perovskite SrZrO₃:Mg,Ta (1 Mg_Zr + 2 Ta_Zr per 8 f.u.) (most stable configuration found, fully relaxed (zero stress), space group P-1, a ≤ b ≤ c in pseudocubic setting, single domain, clamped, 0 K) was studied in r2SCAN+rVV10 with PBEsol's Born charges and ε∞ (remark: this method missed its lab check), where its mean static permittivity equals 37.5, its static permittivity along a equals 37.5, its static permittivity along b equals 39.2 and its static permittivity along c equals 35.8.